Computed values

formula, space group, system, theory, remark, result
"Br-covered buckled-dimer Si0.5Ge0.5(100)-p(2×2) (9.8 Br per nm², starting from the bare surface)", -, "reaction Br(g) → Br(surface), 1.23 nm^2 surface supercell", HSE06//r2SCAN+rVV10, "r2SCAN+rVV10 missed its lab check on metals; a rebuilt layer, which a real surface needn't reach; one random arrangement of the alloy", "coverage-averaged reaction energy, 0 → this coverage -2.70 eV"
CaAu2, No. 74, "(011) single crystal, transport along [100], fully diffuse surface scattering (p = 0)", r2SCAN + a Boltzmann size-effect model, not checked against measurements; its bulk resistivity comes from a calculation that missed its lab check, 295 K resistivity of a 5 nm-thick film 18.9 μΩ·cm; 295 K resistivity of a 10 nm-thick film 14.5 μΩ·cm; 295 K resistivity of a 20 nm-thick film 12.1 μΩ·cm
gas-phase ligand-exchange reaction TiF4 + TiCl4 → TiClF3 + TiCl3F, -, -, ωB97M-V on a saddle from the learned potential OrbMol-v2, not checked against measurements; DFT didn't confirm this saddle, saddle-point electronic energy relative to the reactant asymptote on the singlet PES (step 2 of 2) -14.5 kJ/mol
aqueous cleavage of the Si-N bond of Si(OPO(OH)2)(OH)2-NHSiH3 (a cluster model of nitride in phosphoric acid) by HF2⁻ with NH4⁺, -, "with 3 extra water molecules treated explicitly, 1 mol L⁻¹ preassembled etchant, via an associative pathway", ωB97M-V/SMD//B3LYP-D4, this method missed its lab check; ωB97M-V's Si-N barriers are far below those from measured etch rates, gas-phase ΔE_el part of the activation Gibbs energy at 25 °C -83.6 kJ/mol; continuum solvation contribution to the Gibbs energy of activation at 25 °C 18.4 kJ/mol; ZPE contribution to ΔG‡ at 25 °C 20.8 kJ/mol; thermal enthalpy term in the activation free energy at 25 °C -7.7 kJ/mol; −TΔ‡S (25 °C) 71.6 kJ/mol
PdSi (palladium monosilicide), No. 62, "freestanding 0.56 nm (100) film, atomic layers: 8, termination: Si on Pd (both faces), unrelaxed first interlayer spacing: 0.97 Å, temperature: 300 K, current direction: [001]", r2SCAN meta-GGA, not checked against measurements, ballistic electrical conductance per unit width with a rigid -0.2 eV shift of the Fermi level 3.83 G₀/nm; ballistic electrical conductance per unit width with a rigid -0.1 eV shift of the Fermi level 3.28 G₀/nm; ballistic electrical conductance per unit width with a rigid +0.1 eV shift of the Fermi level 2.11 G₀/nm; ballistic electrical conductance per unit width with a rigid +0.2 eV shift of the Fermi level 2.58 G₀/nm
Cu (copper), No. 225, "Co-Ti complex formed by replacing two Cu atoms with one Co and one Ti, 108-site supercell, pair separation 4.39 Å, lattice-site separation 4.37 Å, 2 common host neighbors", r2SCAN meta-GGA, this method missed its lab check on indium's pairs in Cu and Ag; a lower filling of the d orbitals may be missing, binding energy (positive for attraction) 0.015 eV
interstitial O atom in the vicinity of the a-SiO2/a-InGaZnO4 interface, -, "1.2 Å into the amorphous InGaZnO4 from interface 1, bonded to 1 In + 1 O at charge +2, bonded to 2 Ga + 1 In at charge -2", TASK, one site in one model; the defect moves or rebonds away from this site; not converged with the cell's size; the same calculation in HSE06 missed its lab check, "disproportionation energy U_eff for 2 D^q → D^(q+1) + D^(q−1), q = -1 -0.44 eV"
Pt adatom on a freestanding 1T-phase ZrSe2 monolayer, -, -, dielectric-dependent range-separated hybrid r2SCAN, such values missed their lab check, trap level E_t − E_v (0/-1) 1.49 eV; trap depth E_c − E_t (0/-1) 0.34 eV; charge-state transition energy E(0/-1) on the absolute vacuum scale -5.01 eV